When Hf2V2SiGe [Cmcm, No. 63] is calculated with MACE-MPA-0 (machine-learned potential), the formation energy per atom is -0.6 eV per atom.